At the HSE06 on r²SCAN geometries level, an O atom (bonded to 2 In and 2 Zn; 3.19 Å from the defect) at interstitial H (charge -1; as a hydroxyl; nearest metals In at 2.4 Å, Zn at 2.5 Å, Zn at 2.6 Å, Zn at 2.8 Å and Zn at 2.9 Å) in amorphous In-Zn oxide (In:Zn = 1:3) (remark: such values missed their lab check; a learned potential made the glass; it may ionize in a larger cell; metals trap two of the electrons, and in HSE06 such forms are almost never as stable as charge +1; includes a lasting rearrangement of the glass) shows a ¹⁷O quadrupolar coupling constant C_Q of 1.75 MHz.

According to LAK on r²SCAN geometries, an O atom (bonded to 1 In and 3 Zn; 2.71 Å from the defect) at an O vacancy holding one H (charge -1; as H on metal; the missing O was bonded to 1 In, 1 Ga and 2 Zn; nearest metals Zn at 1.8 Å, In at 2.0 Å, Ga at 2.2 Å, Zn at 2.3 Å and In at 3.4 Å) in amorphous phase of InGaZnO4 (270 K/ps quench) (remark: such values missed their lab check; a learned potential made the glass; it may ionize in a larger cell; metals trap two of the electrons, and in HSE06 such forms are almost never as stable as charge +1; includes a lasting rearrangement of the glass) has a ¹⁷O quadrupolar coupling constant C_Q of 1.80 MHz.

According to LAK on r²SCAN geometries, an O atom (bonded to 3 In at 2.09 to 2.24 Å) in am-In2O3 (defect-free, melt-quenched sample 3) (remark: such values missed their lab check; a learned potential made the glass; the sign means little, as η is near 1) has a ¹⁷O quadrupolar coupling constant C_Q of -4.26 MHz.

According to LAK on r²SCAN geometries, an O atom (bonded to 4 In; 3.00 Å from the defect) at an O vacancy holding one H (charge +1; as H on metal; the missing O was bonded to 4 In; nearest metals In at 2.1 Å, In at 2.2 Å, In at 2.3 Å, In at 2.6 Å and In at 3.5 Å) in amorphous InGaZnO_x (In/Ga/Zn molar ratio 10/1/1) (remark: such values missed their lab check; a learned potential made the glass) has a ¹⁷O quadrupolar coupling constant C_Q of 1.44 MHz.

According to r2SCAN meta-GGA, an O atom (bonded to 1 In, 1 Ga and 2 Zn at 1.88 to 2.33 Å) in amorphous InGaZnO_x (In/Ga/Zn molar ratio 1/1/2) (defect-free, melt-quenched sample 4) (remark: such values missed their lab check; a learned potential made the glass) has a ¹⁷O quadrupolar coupling constant C_Q of -2.92 MHz and an electric field gradient asymmetry parameter of 0.23.

According to HSE06 on r²SCAN geometries, an O atom (bonded to 2 In and 1 Ga at 1.83 to 2.18 Å) in amorphous InGaZnO_x (In/Ga/Zn molar ratio 4/2/3) (defect-free, melt-quenched sample 2) (remark: such values missed their lab check; a learned potential made the glass; the sign means little, as η is near 1) has a ¹⁷O quadrupolar coupling constant C_Q of 5.47 MHz.

According to LAK on r²SCAN geometries, an O atom (bonded to 3 In and 1 Ga; 3.30 Å from the defect) at an O vacancy holding one H (charge +1; as H on metal; the missing O was bonded to 1 In, 1 Ga and 2 Zn; nearest metals Zn at 2.0 Å, Zn at 2.0 Å, In at 2.5 Å, Ga at 2.9 Å and Ga at 3.2 Å) in amorphous InGaZnO_x (In/Ga/Zn molar ratio 3/1/2) (remark: such values missed their lab check; a learned potential made the glass) has a ¹⁷O quadrupolar coupling constant C_Q of 3.06 MHz.

According to LAK on r²SCAN geometries, an O atom (of a hydroxyl; neighbours Zn at 1.97 Å (which has 4 O), In at 2.15 Å (5 O); H at 0.970 Å; 0.97 Å from the defect) at interstitial H (charge +1; as a hydroxyl; nearest metals Zn at 2.5 Å, In at 2.5 Å, Zn at 2.8 Å, In at 2.8 Å and Zn at 2.8 Å) in amorphous InGaZnO_x (In/Ga/Zn molar ratio 1/3/6) (remark: such values missed their lab check; a learned potential made the glass; the sign means little, as η is near 1) has a ¹⁷O quadrupolar coupling constant C_Q of -7.47 MHz and an electric field gradient asymmetry parameter of 0.77.

At the r2SCAN meta-GGA level, an O atom (bonded to 3 In and 1 Ga; 3.59 Å from the defect) at an O vacancy holding one H (charge +1; as H on metal; the missing O was bonded to 1 In and 2 Ga; nearest metals Ga at 2.1 Å, Ga at 2.5 Å, In at 3.1 Å, Ga at 3.2 Å and Ga at 3.6 Å) in a-In-Ga-O (cation ratio In:Ga = 2:1) (remark: such values missed their lab check; a learned potential made the glass) shows a ¹⁷O quadrupolar coupling constant C_Q of -1.97 MHz and an electric field gradient asymmetry parameter of 0.61.

According to r2SCAN meta-GGA, an O atom (bonded to 2 In and 2 Zn at 2.05 to 2.23 Å) in amorphous InGaZnO_x (In/Ga/Zn molar ratio 2/1/1) (defect-free, melt-quenched sample 1) (remark: such values missed their lab check; a learned potential made the glass) has a ¹⁷O quadrupolar coupling constant C_Q of -2.31 MHz and an electric field gradient asymmetry parameter of 0.88.

At the HSE06 on r²SCAN geometries level, an O atom (bonded to 2 In and 2 Ga; to 2 In and 1 Ga without the defect; 3.34 Å from the defect) at interstitial H (charge -1; as a hydroxyl; nearest metals Ga at 2.7 Å, In at 2.7 Å, In at 2.8 Å, In at 2.9 Å and In at 3.1 Å) in amorphous InGaZnO_x (In/Ga/Zn molar ratio 2/2/1) (remark: such values missed their lab check; a learned potential made the glass; metals trap two of the electrons, and in HSE06 such forms are almost never as stable as charge +1) shows a ¹⁷O quadrupolar coupling constant C_Q of 3.69 MHz.

At the HSE06 on r²SCAN geometries level, an O atom (bonded to 4 In at 2.11 to 2.46 Å) in amorphous In-Ga-Zn oxide (In:Ga:Zn = 2:1:2) (defect-free, quenched sample 2) (remark: such values missed their lab check; a learned potential made the glass) shows a ¹⁷O quadrupolar coupling constant C_Q of -2.65 MHz.

At the LAK on r²SCAN geometries level, an O atom (bonded to 1 In, 1 Ga and 1 Zn; 2.80 Å from the defect) at an O vacancy holding two H (charge +2; as one H on metal and a hydroxyl; the missing O was bonded to 2 In, 1 Ga and 1 Zn; nearest metals Ga at 1.7 Å, In at 2.2 Å, Zn at 2.6 Å, In at 2.7 Å and Ga at 3.7 Å) in amorphous In-Ga-Zn oxide (In:Ga:Zn = 1:3:2) (remark: such values missed their lab check; a learned potential made the glass) shows a ¹⁷O quadrupolar coupling constant C_Q of 5.19 MHz.

According to r²SCAN with semicore states, an O atom (bonded to 3 Ga at 1.86 to 1.96 Å) in am-Ga2O3 (defect-free, melt-quenched sample 4) (remark: such values missed their lab check; a learned potential made the glass) has a ¹⁷O quadrupolar coupling constant C_Q of 5.71 MHz.

According to r²SCAN with semicore states, an O atom (bonded to 2 In, 1 Ga and 1 Zn at 1.87 to 2.33 Å) in amorphous InGaZnO_x (In/Ga/Zn molar ratio 3/1/1) (defect-free, melt-quenched sample 1) (remark: such values missed their lab check; a learned potential made the glass) has a ¹⁷O quadrupolar coupling constant C_Q of 4.07 MHz.

At the LAK on r²SCAN geometries level, an O atom (bonded to 3 Ga; 2.50 Å from the defect) at an O vacancy holding one H (charge -1; as H on metal; the missing O was bonded to 2 In and 1 Ga; nearest metals Ga at 1.5 Å, In at 2.0 Å, In at 2.4 Å, Ga at 3.0 Å and Ga at 3.4 Å) in a-In-Ga-O (cation ratio In:Ga = 1:2) (remark: such values missed their lab check; a learned potential made the glass; metals trap two of the electrons, and in HSE06 such forms are almost never as stable as charge +1) shows a ¹⁷O quadrupolar coupling constant C_Q of 5.88 MHz.